monoclinic Ca3Ga2N4 (C2/c, no. 15) by r²SCAN => gap slope with pressure 46.1 meV/GPa, calculated gap slope with log volume -5.36 eV, calculated least direct gap slope with log volume -5.36 eV, hydrostatic bulk modulus 116 GPa
V5Ru4Pt (P4/mmm) by r²SCAN => electrons per atom (filled shells, V 3d) 3.8, band centre from the Fermi level (filled shells, V 3d) -2.54 eV, electrons per atom (filled shells, Ru 4d) 7.3, band centre from the Fermi level (filled shells, Ru 4d) -3.49 eV, electrons per atom (filled shells, Pt 5d) 8.9, band centre from the Fermi level (filled shells, Pt 5d) -4.06 eV
BiGeF7 (P21) by r²SCAN => elastic constant (C44) 24.9 GPa, elastic constant (C55) 29.6 GPa, elastic constant (C66) 62.6 GPa, elastic constant (C15) 7.7 GPa, elastic constant (C25) 8.7 GPa, elastic constant (C35) -5.9 GPa
K2Re3S6 (C2/c) by HSE06 => calculated band gap 2.28 eV
tetragonal Mg4MnPt15 (P4/mmm, no. 123) by r²SCAN => field gradient Vzz (Mn) -0.35 ×10²¹ V/m², field gradient's asymmetry (Mn) 0.00, quadrupole coupling size (Mn) 2.80 MHz, highest NQR line (Mn) 0.840 MHz
PdCrO4 (Cmmm) by r²SCAN => electron mass (along b) 0.42 m_e, electron mass (along c) 1.7 m_e, electron mass (along a) 3.5 m_e
rhombohedral LiCePo2 (R-3m, no. 166) by r2SCAN+rVV10 => sizes of spin moments (with spin-orbit coupling, Ce) 1.06 μB
monoclinic ZnSnAsP (Cc, no. 9) by r²SCAN => elastic constant (C44) 51.8 GPa, elastic constant (C55) 51.9 GPa, elastic constant (C66) 26.1 GPa, elastic constant (C15) 0.1 GPa, elastic constant (C25) 0.2 GPa, elastic constant (C35) 0.2 GPa